Simulation summary

Formula & Case & Theory & Remark & Result \\
\hline
the reaction HCl* + O* → OH* + Cl* on Co/Si-terminated CoSi(100) & - & harmonic transition-state theory on rev-vdW-DF2 & this method missed its lab check on barriers; no saddle, as the path falls straight to the products & log10 of the forward rate constant in s⁻¹ (200 °C, per site at unit coverages) 11.1; log10 of the forward rate constant in s⁻¹ (300 °C, per site at unit coverages) 11.2; log10 of the forward rate constant in s⁻¹ (400 °C, per site at unit coverages) 11.3; log10 of the backward rate constant in s⁻¹ (300 °C, per site at unit coverages) 2.8 \\
gaseous ReO2F & name: fluorodioxorhenium & ωB97X-D3(BJ) & - & Hirshfeld charge on the Re atom 0.69 e; Hirshfeld charge on each O atom -0.26 e; Hirshfeld charge on the F atom -0.17 e \\
aqueous [SbCl5(H2O)] & octahedral, singlet & B3LYP-D4/C-PCM with no outer waters & - & shortest bond length from Sb to Cl 2.379 Å; longest bond length from Sb to Cl 2.398 Å; bond length from Sb to water 2.255 Å \\
gaseous SiFI3 & 10 Pa in 100 Pa of N2 & unimolecular rate theory on CCSD(T)//PBE0-D3(BJ) & the same calculation in ωB97M-V missed its lab check on main-group rates & log10 of an upper bound on the total one-step unimolecular decomposition rate in s⁻¹ (100 °C) -24.0; log10 of an upper bound on the total one-step unimolecular decomposition rate in s⁻¹ (200 °C) -16.0; log10 of an upper bound on the total one-step unimolecular decomposition rate in s⁻¹ (300 °C) -10.9; log10 of an upper bound on the total one-step unimolecular decomposition rate in s⁻¹ (400 °C) -7.4; temperature at which an upper bound on the total one-step unimolecular decomposition rate reaches 0.01 s⁻¹ 665 °C \\
the reaction Mo(HF)(NH)F* → Mo(NH)F* + HF* on Mo/N-terminated β-Mo2N(001) & - & harmonic transition-state theory on rev-vdW-DF2 & this method missed its lab check on barriers & log10 of the forward rate constant in s⁻¹ (200 °C) 10.8; log10 of the forward rate constant in s⁻¹ (300 °C) 11.3; log10 of the forward rate constant in s⁻¹ (400 °C) 11.6; log10 of the backward rate constant in s⁻¹ (300 °C, per site at unit coverages) 10.2 \\
gaseous TiCl3(OSiH3) & name: trichloro(siloxo)titanium & ωB97M-V//ωB97X-D3(BJ) & the ion is at best metastable & change in the cation's energy on relaxing from the neutral's geometry -0.63 eV \\
Mo(110) slab with a CH2CHCHCH2 adsorbate layer & lateral cell area: 1.12 nm² & RPBE//rev-vdW-DF2 & a forced packing, past saturation & mean adsorption energy per adsorbate (negative if bound) (4.5 per nm²) -0.20 eV \\
HfO2/nitrided-SiO2 gate stack on Si(001) & Si atom (bonded to 2 O at 1.64 to 1.75 Å and 2 N at 1.68 to 1.69 Å; 1.1 Å into the amorphous SiO2 from the SiO2/HfO2 interface nearest the channel's lower face) in a stack & PBEsol ΔSCF on HSE06 geometries & atoms' shifts narrowly missed their lab check; one small model of the interface; a final state kept from drawing electrons into an empty level; the frozen core made Si's shifts 12% too large in test molecules; includes this model's interface dipole & core-level Si 2p binding-energy shift (relative to the mean line inside the Si) 2.74 eV; initial-state part of the Si 2p shift (relative to the mean line inside the Si) 1.15 eV; final-state (screening) part of the Si 2p shift (relative to the mean line inside the Si) 1.59 eV \\